Computed values

Compound, Symmetry, System, Theory, Remark, Result
bare Au(111), -, "ordered monolayer of the alkyne C14H26 (R-C≡CH → RCC* + ½ H2, R = dodecyl)", rev-vdW-DF2, this kind of calculation missed its lab check; without the herringbone reconstruction, "packing density with the lowest energy per molecule among 3.92, 4.58 and 5.49 5.49 molecules/nm²"
CoSi2 (cobalt disilicide), Fm-3m, "vanadium at the Co position, chemical-potential range limited by precipitation of the pure elements or by vacancies forming spontaneously, without other compounds as competing phases", PBEsol on r²SCAN geometries, not checked against measurements, "defect formation energy of dissolved V, Co-rich chemical potentials, bulk V reference 2.46 eV; defect formation energy of dissolved V, Si-rich chemical potentials, bulk V reference 0.72 eV"
uncovered Al(111) surface, -, "reaction CCTBA → CO* + C11H10Co2O5* (dissociative adsorption), slab model with a 1.10 nm² lateral cell", rev-vdW-DF2//r²SCAN+rVV10, r2SCAN+rVV10 missed its lab check on barriers; a more strongly bound state lies off this path, activation energy from the adsorbed state 0.42 eV; overall energy barrier (largest rise from any state to a later one) 0.42 eV
Ru(0001) (clean), -, "band of the symmetric Ru-N stretch of NH bonded to three Ru (one mode per cell) at the reacting site after the step NH2* → NH* + H* (earlier: NH2 is adsorbed alone), computational cell 1.0 nm² in area", DFT (PBEsol), not checked against measurements; the product may have lower forms, infrared intensity per cell for polarization perpendicular to the surface 0.3 km/mol
cuprite dicopper oxide, -, "Mg_Cu center, μ_tot(q = +1) = 0 μB, μ_tot(q = 0) = 1 μB", HSE06 hybrid DFT, it has rearranged away from the named sites; such energies were too low in their lab check, vertical emission energy for recombination of a conduction band electron with the defect in charge state +1 0.38 eV; vertical absorption energy for exciting an electron from the defect at charge 0 to the conduction band 0.68 eV; vertical emission energy for radiative hole capture at charge state 0 1.35 eV; vertical photoionisation energy for hole release from charge state +1 1.65 eV
"OH-terminated 4H-SiC(0001), one OH per outermost Si atom", -, "ordered monolayer of the silanetriol C11H24O3Si (O-H* + R-Si(OH)3 → O-Si(OH)2R* + H2O, R = undec-10-enyl), areal density 4.88 nm⁻², 2-molecule supercell", rev-vdW-DF2, not checked against measurements; on the hexagonally stacked one of this polytype's two terraces; the silanes aren't cross-linked, "energy change per molecule on reaction of the gas with the uncoated surface (negative if energy is released) -0.66 eV; ΔE_rxn per unit area (vs uncoated surface + gas, negative if exothermic) -3.2 eV/nm²"
shorted capacitor of wurtzite Al0.67Sc0.33N (0001) on Pt(111) and under W-ended WN(0001), -, "8 cation planes thick, ordered alloy with zigzag chains of the rarer cation, fcc Pt and NiAs-type WN strained to fit the film, abrupt single-domain model, polarized toward the top interface, planes counted from the interface that the polarization points away from", r²SCAN+rVV10, not checked against measurements, DOS(E_F) of cation plane 7 0.014 per eV per cation; DOS(E_F) of cation plane 8 0.079 per eV per cation
amorphous Ga-Zn mixed oxide with a molar Ga-to-Zn ratio of 1:1, -, "O atom (bonded to 2 Ga and 1 Zn; 3.71 Å from the defect) at an O vacancy holding one H (charge -1; as H on metal; the missing O was bonded to 2 Ga and 1 Zn; nearest metals Ga at 1.2 Å, Ga at 1.7 Å, Zn at 2.7 Å, Ga at 3.5 Å and Zn at 3.6 Å)", HSE06 on r²SCAN geometries, such values missed their lab check; a learned potential made the glass; metals trap two of the electrons, electric quadrupole coupling constant C_Q of the O-17 nucleus 5.62 MHz
monoclinic zirconium oxide, -, "(V_O + Al_Zr) complex, charge 0, spin 1/2, on the O site with 3 Zr at a mean 2.09 Å, about C1 symmetry, nucleus: Zr with 7 O at 2.07 to 2.29 Å, 3.4 Å from the atom with the most spin", HSE06 hybrid DFT, -, net unpaired spin inside the atomic Voronoi polyhedron 0.008 electrons; l = 0 projected spin population in the atom's PAW sphere 0.002 electrons; atomic d spin population ρ_d (PAW sphere) 0.006 electrons
unmodified nickel (111), -, "ordered monolayer of the carboxylic acid C3H6O2 (R-COOH → RCOO* + ½ H2, R = ethyl), areal density 5.5 nm⁻², 2-molecule supercell", rev-vdW-DF2, not checked against measurements; uncertain by about 0.2 μB, adsorbate-induced shift in the spin moment of the FM slab 0.2 μB per molecule
"In-Ga-Zn oxide (amorphous, 2:1:3 metal atomic ratio)", -, "Zn atom (bonded to 4 O; 3.55 Å from the defect) at an O vacancy (charge +2; the missing O was bonded to 2 Ga and 2 Zn; nearest metals Ga at 1.9 Å, Zn at 2.4 Å, Ga at 2.4 Å, Zn at 2.5 Å and Zn at 3.6 Å)", LAK on r²SCAN geometries, "such values missed their lab check; a learned potential made the glass; includes a lasting rearrangement of the glass; the sign means little, as η is near 1", ⁶⁷Zn quadrupolar coupling constant C_Q 23.8 MHz
InGaZnO4 (R3m) doped with tantalum to 4.9×10²⁰ atoms/cm³ (4% of the indium sites), -, "Ga/Zn layer-ordered crystal, periodic neutral dopants, pristine r2SCAN cell, no SOC", r2SCAN meta-GGA, not checked against measurements, "Fermi-surface band velocity as a fraction of the undoped band's, corrected for folding by the dopant superlattice 0.81; spectral weight of the unfolded band at the Fermi surface 84 %; proportion of the band's wavefunction weight on Ta sites at E = E_F 9.0 %; Fermi-surface band character from the original atom on the dopant site, before substitution 1.2 %"
BN, F-43m, "Mn on B's site, charge 0, spin 2, about D2d symmetry, nucleus: Mn with 4 N at 1.81 to 1.82 Å, part of the defect and with the most spin", PBEsol on HSE06 geometries, not checked against measurements; the ground state is unsure, ⁵⁵Mn quadrupole coupling constant C_Q 24.3 MHz
"Mn-substituted ZnO (P63mc, Zn-site dopant fraction 6.25%, dopant concentration 2.6×10²¹ cm⁻³)", -, "periodic dopants in charge state q = 0, undoped lattice parameters from r2SCAN, w/o SOC", HSE06 on r²SCAN geometries, not checked against measurements; one dopant per cell can't show mixed charge states, number of free charge carriers in the host bands per impurity atom 0.00
amorphous In-Zn mixed oxide with a molar In-to-Zn ratio of 2:1, -, "O atom (bonded to 2 In and 2 Zn; 3.61 Å from the defect) at an O vacancy (charge 0; the missing O was bonded to 3 In; nearest metals In at 1.7 Å, In at 2.3 Å, In at 2.5 Å, In at 3.0 Å and In at 3.2 Å)", HSE06 on r²SCAN geometries, "such values missed their lab check; a learned potential made the glass; the structure isn't a minimum in HSE06; the sign means little, as η is near 1", electric quadrupole coupling constant C_Q of the O-17 nucleus 1.66 MHz
bixbyite In2O3, Ia-3, "N on O's site next to Sn on In's site, in its lowest form at each charge", HSE06 hybrid DFT, not checked against measurements, "ΔE_f (q = 0) at a hydrostatic volume change ΔV/V_0 = -1.5% -6 meV; ΔE_f (q = 0) at a hydrostatic volume change ΔV/V_0 = +1.5% 5 meV; change in defect formation energy at -2% biaxial strain in the (001) plane, most favorable orientation, charge state 0 -4 meV; change in defect formation energy at +2% biaxial strain in the (001) plane, most favorable orientation, charge state 0 8 meV; formation enthalpy change of the defect in charge state 0 with uniaxial loading along [110] to -1% strain, preferred orientation -6 meV; formation enthalpy change of the defect in charge state 0 with uniaxial loading along [110] to +1% strain, preferred orientation -6 meV"
"hexafluoroacetylacetone (enol) adsorbed on fluorinated bixbyite Y2O3(111), with 3.1 bridging F per nm²", -, "undissociated, 0.52 molecules/nm²", HSE06-D3//r²SCAN+rVV10, "not checked against measurements; at best metastable, as a reacted form is lower in r2SCAN+rVV10", E_ads (negative for stable adsorption) -2.59 eV
wurtzite gallium(III) nitride, -, "(Li_Ga + Ge_Ga) complex, charge +1, spin 1, about C1 symmetry, nucleus: N with 3 Ga at 1.94 to 1.95 Å and 1 Li at 2.33 Å, with the most spin", DD-PBE0 on HSE06 geometries, -, ¹⁴N isotropic hyperfine coupling constant 12.0 MHz; ¹⁴N anisotropic hyperfine constant b (A∥ = a + 2b) 16.8 MHz; ¹⁴N quadrupole coupling constant e²qQ/h 3.97 MHz; net unpaired spin inside the atomic Voronoi polyhedron 0.727 electrons
"In-Ga-Zn oxide (amorphous, 3:2:1 metal atomic ratio)", -, "In atom (bonded to 5 O; 3.85 Å from the defect) at interstitial H (charge -1; as H on metal; nearest metals Ga at 1.6 Å, Ga at 2.9 Å, In at 3.0 Å, Zn at 3.5 Å and Ga at 3.5 Å)", r2SCAN meta-GGA, "not checked against measurements; a learned potential made the glass; usually not the lowest form at this charge; without the cell's charged background, about 0.2 eV higher per unit of positive charge; with the core hole its sign may differ", "In 1s binding energy shift in the initial-state approximation, relative to the In mean in the pristine film 0.80 eV; ΔE_B(In 1s, initial state) with respect to the same site in the defect-free cell -0.03 eV"
a-Ta3N5, -, "one triplet O2 molecule, most favorable site in one cell, center to nearest glass atom 2.7 Å before insertion, shortest contact after insertion 2.73 Å for O–N", r²SCAN+rVV10, "not checked against measurements; a learned potential made the glass; the search can miss sites where the gas takes an electron or reacts; for the intact gas, which may also react with the glass", "ΔE_sol (free gas → dissolved state, negative if exothermic) -0.25 eV; ZPE term in the dissolution energy 0.04 eV"
bare monoclinic HfO2(001), -, "intact adsorbed SiCl4, coverage 0.95 per nm²", r²SCAN on r²SCAN+rVV10 geometries, "the surface is metastable, as it has a lower form; at best metastable, as a reacted form is lower", vacuum level with the adsorbate relative to that of the adsorbate-free surface 1.23 eV
short-circuited Mo(110)/wurtzite Al0.67Sc0.33N(0001)/Mo(110) capacitor, -, "8 cation planes thick, ordered alloy with zigzag chains of the rarer cation, bcc Mo strained to fit the film, abrupt single-domain model, with Sc in place of all the outermost cations at its top interface, polarized away from the top interface", RPBE on r²SCAN+rVV10 geometries, "not checked against measurements; carriers spilled into the film in r2SCAN+rVV10, so barriers and fields reflect a pinned band edge, not the interface", out-of-plane electric field E_z inside the film (negative if antiparallel to P) 10.6 MV/cm
α-cristobalite SiO2(101) slab bearing 4.9 single silanols (≡Si-OH) per square nanometer of surface, -, "band of the Si-O stretch of O bonded to Hf and Si (mixed with the Hf-O stretch of O bonded to Hf and Si; one mode per cell) at the reacting site after the step O-SiMe3* + HfCl4 → O-HfCl3* + SiMe3Cl (earlier: SiMe3(NMe2) binds at O-H and loses NMe2 as HNMe2), computational cell 1.6 nm² in area", DFT (PBEsol), "not checked against measurements; the product may have lower forms; rough, from few k-points", "I_IR per cell (in-plane, x + y) 240 km/mol"
amorphous In-Ga mixed oxide with a molar In-to-Ga ratio of 1:5, -, "O atom (neighbours Ga at 1.78 Å (which has 4 O), Ga at 1.78 Å (4 O)), defect-free quenched configuration #6, spectral broadening 1 eV, measured ZnO peak used as the energy calibration standard", r²SCAN with a full core hole, such values missed their lab check; a learned potential made the glass, leading-edge position of the O K-edge XAS at σ_abs = 0.25 Mb 531.53 eV; O K-edge XAS centroid (528–548 eV) 538.33 eV; energy of the 1st of 3 peaks in the oxygen K-edge X-ray absorption spectrum 534.1 eV; O K-edge absorption peak energy (2nd of 3 peaks) 536.5 eV; oxygen K-edge NEXAFS peak position (3rd peak out of 3) 540.9 eV
a-Zr2Al2O7, -, "reaction Zr-O + NH3 → Zr-NH2 + H-O of one molecule with one Zr-O bond, at one representative 2.02 Å Zr–O bond, attacked Zr coordinated by 7 O, leaving O by 1 Al and 2 Zr at 106° and 121° to that bond", rev-vdW-DF2 on r²SCAN+rVV10 geometries, "barely checked against measurements; a learned potential made the glass; other bonds change too; probably about 0.2 eV too low, to judge by coupled cluster on molecules; the search is unsure in glasses with a metal; the attacked bond doesn't fully break; includes a lasting rearrangement of the glass", energy of the activated complex relative to the free gas and the bare glass 3.39 eV
V_O + H near the interface of a-HfO2 on a-SiO2 (model 2), -, "depth in a-HfO2 = 1.0 Å, relative to interface 1", HSE06 hybrid DFT, one site in one model, "M_tot (spin) for charge state +1 0.00 μ_B; nearest-neighbour distance of the H atom (H–Hf), q = +1 2.125 Å; IAO charge of the H atom, charge state +1 -0.34 e"
gaseous Si(NMe2)(OEt), -, name: (dimethylamido)(ethoxo)silicon, binary-encounter-Bethe (BEB) theory on G0W0 levels//ωB97X-D3(BJ), not checked against measurements, electron impact energy at maximum σ_ion 73 eV
N on O's site near the interface of amorphous HfO2 on amorphous InGa3Zn2O8, -, "2.3 Å into the amorphous InGa3Zn2O8 from interface 1, at a site bonded to 2 Ga + 1 In", HSE06 hybrid DFT, one site in one model; the glass itself may hold the carrier; includes a wider rearrangement of the stack; not converged with the cell's size; this method missed its lab check; includes rebonding, ΔQ (+1/0) 11.2 amu^½ Å
the gas-phase protolysis Nb(CH3)3Cl2 + CH3OH → Nb(CH3O)(CH3)3Cl + HCl, -, -, transition-state theory with Eckart tunneling on ωB97M-V//ωB97X-D3(BJ), this method missed its lab check on rates, log10 of the fraction of collisions leading to reaction at 100 °C (high-pressure limit) -8.0; log10 of the fraction of collisions leading to reaction at 200 °C (high-pressure limit) -7.3; log10 of the fraction of collisions leading to reaction at 300 °C (high-pressure limit) -6.9; log10 of the fraction of collisions leading to reaction at 400 °C (high-pressure limit) -6.5
Bi diffusion in fcc Cu along the Σ3 (111) symmetric tilt grain boundary with tilt axis [1-10], -, -, DFT (PBEsol), the same calculation in r2SCAN missed its lab check, "Arrhenius activation energy for diffusion along [1-10], including any point-defect formation term 1.51 eV; Arrhenius activation energy for diffusion along [11-2], including any point-defect formation term 1.51 eV; activation energy in the easiest direction minus the bulk value -0.05 eV; Q_gb − Q_v + E_seg (minimum over directions, E_seg < 0 for segregation) -0.02 eV"
a Si dangling bond (backed by two O and one Si) with added O near the interface of SiO2 on Si0.75Ge0.25(110) strained to Si, -, 1.4 Å into the amorphous SiO2 from interface 1, r2SCAN meta-GGA, "one site in one model; the site was built around H, so may be tight; a lower structure may be missing; the passivant also bonds to other atoms; not checked against measurements", "E_pass (vs. O2 molecules, E_F at Si0.75Ge0.25 midgap, exothermic if negative) -5.07 eV; passivation reaction energy (negative if exothermic) from H2O, releasing H2 (Fermi level at mid-gap of Si0.75Ge0.25) -2.59 eV"
Al(CH3)3* → Al(CH3)2* + CH3* on Cl-precovered (7.8 nm⁻²) Al/Ir-terminated IrAl(110), -, slab area 1.02 × 10⁻¹⁴ cm² per cell, rev-vdW-DF2, "this method missed its lab check on clean surfaces' barriers; the layer rearranges into a higher form than its reference, and a lower one may exist; it may split as it lands; only an estimate, as no saddle converged", activation energy from the adsorbed reactant 0.36 eV